First-principles data

With DD-r2SCAN, we obtain for the complex formed by Hf-site Si and Hf-site Si in monoclinic HfO2 (P2_1/c, monoclinic) (net spin 0 μB at charge -2 and 1 μB at charge -3, in a metastable form at charge -2) (remark: a lower electronic state was found; one charge is never the lowest (negative U); the pair isn't bound at some charges; the host also self-traps holes; such values missed their lab check) a vertical emission energy if radiative (hole capture at charge -3) of 3.61 eV.

With HSE06 hybrid DFT, we obtain for the complex formed by Sn on a lattice site and a C interstitial defect in diamond cubic Si (Fd-3m, cubic) (net spin 1 μB at charge +1 and 0 μB at charge 0) (remark: such energies were too low in their lab check) a vertical emission energy if radiative (electron capture at charge +1) of 0.71 eV, a vertical photoionization energy (electron release from charge 0) of 0.92 eV, a vertical emission energy if radiative (hole capture at charge 0) of 0.22 eV and a vertical photoionization energy (hole release from charge +1) of 0.43 eV.

With DD-r2SCAN, we obtain for Tc on Al's site in α-Al2O3 (R-3c) (net spin 1 μB at charge -1 and 0 μB at charge -2) (remark: a lower electronic state was found; such values missed their lab check) a vertical emission energy if radiative (electron capture at charge -1) of 0.86 eV, a vertical photoionization energy (electron release from charge -2) of 3.44 eV, a vertical emission energy if radiative (hole capture at charge -2) of 6.71 eV and a vertical photoionization energy (hole release from charge -1) of 9.29 eV.

With r2SCAN meta-GGA, we obtain for the complex formed by Ga-site B and a N vacancy defect in wurtzite GaN (net spin 1 μB at charge +2 and 0 μB at charge +1, in a metastable form at charge +1) (remark: one charge is never the lowest (negative U); such energies were too low in their lab check) a vertical emission energy if radiative (electron capture at charge +2) of 1.28 eV and a vertical photoionization energy (hole release from charge +2) of 1.08 eV.

With HISS, we obtain for C on O's site next to interstitial H in HfZrO4 (Pc) (on the O site with 2 Hf + 1 Zr neighbours at a mean 2.11 Å, net spin 1 μB at charge +2 and 0 μB at charge +1, in a metastable form at charge +1) (remark: it has rearranged away from the named sites; one charge is never the lowest (negative U); the host also self-traps holes; such values missed their lab check) a vertical emission energy if radiative (hole capture at charge +1) of 1.78 eV and a vertical photoionization energy (hole release from charge +2) of 4.13 eV.

Calculations on Tc on Ti's site in tetragonal SrTiO3 (I4/mcm) (net spin 0 μB at charge +3 and 1 μB at charge +2) with HSE06 hybrid DFT (remark: depends on the cell's size; may include a distortion of the host itself; such energies were too low in their lab check) yield a vertical emission energy if radiative (electron capture at charge +3) of 1.28 eV, a vertical photoionization energy (electron release from charge +2) of 3.08 eV, a vertical emission energy if radiative (hole capture at charge +2) of 0.28 eV and a vertical photoionization energy (hole release from charge +3) of 2.07 eV.

With DD-r2SCAN, we obtain for the Ga self-interstitial in zinc-blende GaP (net spin 0 μB at charge +3 and 1 μB at charge +2) (remark: such values missed their lab check) a vertical emission energy if radiative (electron capture at charge +3) of 1.96 eV, a vertical photoionization energy (electron release from charge +2) of 2.22 eV, a vertical emission energy if radiative (hole capture at charge +2) of 0.14 eV and a vertical photoionization energy (hole release from charge +3) of 0.40 eV.

With HISS, we obtain for N on O's site in bixbyite In2O3 (Ia-3) (net spin 1 μB at charge +2 and 0 μB at charge +1) (remark: one charge is never the lowest (negative U); the host also self-traps holes; such values missed their lab check) a vertical emission energy if radiative (hole capture at charge +1) of 0.72 eV.

With DD-r2SCAN, we obtain for the complex formed by Zn-site Al and an In vacancy defect in monoclinic InGaZnO4 (P2/m, monoclinic) (with its cations ordered, on the In site with 6 O neighbours at a mean 2.19 Å, net spin 1 μB at charge +1 and 2 μB at charge 0, in a metastable form at charge +1) (remark: the same atoms are lower as another defect; may be a broken-symmetry spin state; one charge is never the lowest (negative U); the spin is unsure; such values missed their lab check) a vertical emission energy if radiative (electron capture at charge +1) of 1.43 eV and a vertical photoionization energy (hole release from charge +1) of 2.66 eV.

With r2SCAN meta-GGA, we obtain for Y-site Si in bixbyite Y2O3 (on the Y site with 6 O neighbours at a mean 2.28 Å, net spin 1 μB at charge +2 and 0 μB at charge +1) (remark: such energies were too low in their lab check) a vertical emission energy if radiative (electron capture at charge +2) of 3.55 eV.

With HISS, we obtain for an O vacancy defect in rutile TiO2 (net spin 0 μB at charge +2 and 1 μB at charge +1) (remark: depends on the cell's size; the host also self-traps holes; such values missed their lab check) a vertical emission energy if radiative (hole capture at charge +1) of 2.23 eV.

With DD-r2SCAN, we obtain for Ga-site vanadium in monoclinic Ga2O3 (on the Ga site with 6 O neighbours at a mean 2.00 Å, net spin 1 μB at charge +1 and 2 μB at charge 0) (remark: the host also self-traps holes; such values missed their lab check) a vertical emission energy if radiative (hole capture at charge 0) of 1.64 eV and a vertical photoionization energy (hole release from charge +1) of 3.78 eV.

With r2SCAN meta-GGA, we obtain for Cd on Mg's site in MgO (Fm-3m) (net spin 1 μB at charge +1 and 0 μB at charge 0) (remark: one charge would lose its carrier to a band; such energies were too low in their lab check) a vertical emission energy if radiative (electron capture at charge +1) of 5.04 eV and a vertical photoionization energy (hole release from charge +1) of 0.65 eV.

Calculations on Sn-site Tc in cassiterite (SnO2) (net spin 1 μB at charge +2 and 2 μB at charge +1) with HISS (remark: such values missed their lab check) yield a vertical emission energy if radiative (electron capture at charge +2) of 2.16 eV, a vertical photoionization energy (electron release from charge +1) of 3.95 eV, a vertical emission energy if radiative (hole capture at charge +1) of 0.11 eV and a vertical photoionization energy (hole release from charge +2) of 1.89 eV.

Calculations on Ge-site Y in α-quartz GeO2 (P3_121, trigonal) (net spin 2 μB at charge +1 and 1 μB at charge 0) with HISS (remark: it has rearranged away from the named sites; the same atoms are lower as another defect; the spin is unsure; such values missed their lab check) yield a vertical emission energy if radiative (electron capture at charge +1) of 3.05 eV, a vertical photoionization energy (electron release from charge 0) of 6.59 eV, a vertical emission energy if radiative (hole capture at charge 0) of 0.32 eV and a vertical photoionization energy (hole release from charge +1) of 3.86 eV.

Calculations on an O vacancy defect in wurtzite BeO (net spin 0 μB at charge 0 and 1 μB at charge -1) with DD-r2SCAN (remark: one charge is never the lowest (negative U); such values missed their lab check) yield a vertical emission energy if radiative (electron capture at charge 0) of 0.33 eV, a vertical photoionization energy (electron release from charge -1) of 3.63 eV, a vertical emission energy if radiative (hole capture at charge -1) of 8.08 eV and a vertical photoionization energy (hole release from charge 0) of 11.38 eV.

Calculations on the complex formed by As-site S and a H interstitial defect in zinc-blende GaAs (F-43m, cubic) (net spin 0 μB at charge +2 and 1 μB at charge +1, in a metastable form at charge +2) with r2SCAN meta-GGA (remark: one charge is never the lowest (negative U); the pair isn't bound at some charges; such energies were too low in their lab check) yield a vertical emission energy if radiative (electron capture at charge +2) of 0.13 eV and a vertical photoionization energy (hole release from charge +2) of 0.83 eV.

With HSE06 hybrid DFT, we obtain for Mg on Si's site next to interstitial F in 4H-SiC (P63mc) (on the quasi-cubic site of Si, net spin 1 μB at charge 0 and 0 μB at charge -1) (remark: such energies were too low in their lab check) a vertical emission energy if radiative (electron capture at charge 0) of 1.55 eV, a vertical photoionization energy (electron release from charge -1) of 2.47 eV, a vertical emission energy if radiative (hole capture at charge -1) of 0.67 eV and a vertical photoionization energy (hole release from charge 0) of 1.59 eV.

With DD-r2SCAN, we obtain for a vacancy of Ge next to interstitial H in zinc-blende SiGe (F-43m) (an ordered alloy, net spin 1 μB at charge 0 and 0 μB at charge -1) (remark: the same atoms are lower as another defect; the spin is unsure; a lower electronic state was found; such values missed their lab check) a vertical emission energy if radiative (electron capture at charge 0) of 0.25 eV and a vertical photoionization energy (hole release from charge 0) of 0.85 eV.

With r2SCAN meta-GGA, we obtain for C on Si's site next to Ti on Si's site in β-Si3N4 (P63/m) (net spin 0 μB at charge 0 and 1 μB at charge -1, in a metastable form at charge -1) (remark: such energies were too low in their lab check) a vertical emission energy if radiative (electron capture at charge 0) of 1.17 eV, a vertical photoionization energy (electron release from charge -1) of 2.58 eV, a vertical emission energy if radiative (hole capture at charge -1) of 2.41 eV and a vertical photoionization energy (hole release from charge 0) of 3.82 eV.

With r2SCAN meta-GGA, we obtain for the complex formed by Al-site Sc and an Al vacancy defect in wurtzite AlN (P6_3mc, hexagonal) (net spin 3 μB at charge 0 and 2 μB at charge -1) (remark: the spin is unsure; such energies were too low in their lab check) a vertical emission energy if radiative (electron capture at charge 0) of 3.04 eV, a vertical photoionization energy (electron release from charge -1) of 4.13 eV, a vertical emission energy if radiative (hole capture at charge -1) of 0.78 eV and a vertical photoionization energy (hole release from charge 0) of 1.86 eV.

With HISS, we obtain for Zr-site Ba in monoclinic ZrO2 (P2_1/c, monoclinic) (net spin 2 μB at charge +2 and 1 μB at charge +1) (remark: the same atoms are lower as another defect; such values missed their lab check) a vertical emission energy if radiative (electron capture at charge +2) of 3.52 eV.